Simulation summary

Q: What does optB88-vdW//rev-vdW-DF2 give for the reaction Ru(C6H6)(tmm)(g) + 8 N2O(g) → Ru(s) + C6H6(g) + 4 CO2(g) + 3 H2(g) + 8 N2(g) (tmm: trimethylenemethane) (remark: this method missed its lab check, putting depositions too far uphill)?
A: The ΔE<sub>el</sub> for the reaction is -20.42 eV, the free energy change of the reaction at 200 °C, 1 bar of each gas is -25.92 eV, the free energy change of the reaction at 300 °C, 1 bar of each gas is -26.88 eV and the free energy change of the reaction at 400 °C, 1 bar of each gas is -27.87 eV.

Q: What does optB86b-vdW on r2SCAN geometries give for dissolved W in Os (P63/mmc) (remark: the same calculation in r2SCAN missed its lab check on differences between solutes)?
A: The equilibrium activation enthalpy of vacancy-assisted diffusion, with its most stable site as the zero of energy is 6.41 eV.